{"compound": "monoclinic hafnium dioxide", "space_group": "P2_1/c", "system": "carbon–lutetium defect pair (C_O–Lu_Hf), charge +2, spin 1/2, on the O site with 3 Hf at a mean 2.08 Å, about C1 symmetry, nucleus: C with 2 O at 1.37 to 1.41 Å, 2 Hf at 2.30 to 2.50 Å and 1 Lu at 2.65 Å, part of the defect and with the most spin", "method": "r2SCAN on HSE06 geometries", "remark": "in a test radical the isotropic part was over 25% off the all-electron value", "¹³C isotropic hyperfine parameter a_iso [MHz]": 130, "b(¹³C) (where A∥ = a + 2b) [MHz]": 61.7}
{"compound": "cubic diamond (carbon)", "system": "germanium–magnesium defect pair (Ge_C–Mg_C), charge -1, spin 1/2, about Cs symmetry, nucleus: C with 4 C at 1.51 to 1.55 Å, 4.37 Å from the atom with the most spin, mean of 2 alike", "method": "r2SCAN on HSE06 geometries", "remark": "in a test radical the isotropic part was over 25% off the all-electron value", "¹³C isotropic hyperfine parameter a_iso [MHz]": 16.6, "b(¹³C) (where A∥ = a + 2b) [MHz]": 1.18}
{"compound": "4H-carborundum", "space_group": "P6_3mc", "system": "complex formed by germanium at the silicon position and vanadium at the silicon position, 4H polytype, charge 0, spin 1/2, on the hexagonal site of Si and the quasi-cubic site of Si, about Cs symmetry, nucleus: C with 3 Si at 1.86 to 1.89 Å and 1 V at 1.95 Å, 1.95 Å from the atom with the most spin", "method": "PBEsol on HSE06 geometries", "¹³C isotropic hyperfine parameter a_iso [MHz]": -14.1, "b(¹³C) (where A∥ = a + 2b) [MHz]": -0.93, "∫(ρ↑ − ρ↓) dV over the atom's Voronoi cell [electrons]": -0.005}
{"compound": "monoclinic gallia", "system": "carbon–lithium defect pair (C_O–Li_i), charge 0, spin 1/2, on the O site with 4 Ga at a mean 2.01 Å, about C1 symmetry, nucleus: C with 4 Ga at 1.92 to 2.23 Å and 1 Li at 2.17 Å, part of the defect and with the most spin", "method": "r2SCAN on HSE06 geometries", "remark": "this charge is never the stable one; in a test radical the isotropic part was over 25% off the all-electron value", "¹³C isotropic hyperfine parameter a_iso [MHz]": 110, "b(¹³C) (where A∥ = a + 2b) [MHz]": 60.1}
{"compound": "h-boron nitride", "system": "beryllium–carbon defect pair (Be_B–C_N), at the measured lattice, charge 0, spin 1, about C2v symmetry, nucleus: C with 2 B at 1.50 Å and 1 Be at 1.76 Å, part of the defect and with the most spin", "method": "r2SCAN on HSE06 geometries", "remark": "the ground state is unsure; in a test radical the isotropic part was over 25% off the all-electron value", "¹³C isotropic hyperfine parameter a_iso [MHz]": 76.8, "b(¹³C) (where A∥ = a + 2b) [MHz]": -33.0}
{"compound": "wurtzite aluminium nitride", "space_group": "P6_3mc", "system": "carbon–magnesium defect pair (C_N–Mg_Al), charge -1, spin 1/2, about C3v symmetry, nucleus: C with 3 Al at 1.91 Å and 1 Mg at 2.16 Å, part of the defect and with the most spin", "method": "DD-PBE0 on HSE06 geometries", "¹³C isotropic hyperfine parameter a_iso [MHz]": 26.9, "b(¹³C) (where A∥ = a + 2b) [MHz]": 59.2, "∫(ρ↑ − ρ↓) dV over the atom's Voronoi cell [electrons]": 0.674}